Calculated properties

At the DFT-HSE06 level, monoclinic AuInBi in C2/m, monoclinic shows a volume of 26.4 Å³/atom. According to PET-MAD-S 1.6 (machine-learned potential), Na2Ge2BiSbTe6 in Cm has a volume of 30.6 Å³/atom. According to DFT-HSE06, trigonal Sr₅Nb₃VO₁₅ in P3m1, trigonal has a volume of 12.9 Å³/atom. According to PET-MAD-S 1.6 (machine-learned potential), tetragonal SrMgPt₂Zn in I4̄m2, tetragonal has a volume of 20.5 Å³/atom. At the DFT-r2SCAN level, monoclinic Cu₄Ge₂SeSTe₄ in Cm, monoclinic shows a volume of 24.4 Å³/atom. At the r2SCAN+rVV10 level, Y2Ni2Ga in Immm shows a volume of 18.1 Å³/atom. According to PET-OMat-S (machine-learned potential), trigonal Zr₂Ni₄InGa in P3̄m1, trigonal has a volume of 15.5 Å³/atom. According to DFT-PBEsol, FeIn3 in P42/mnm has a volume of 20.3 Å³/atom.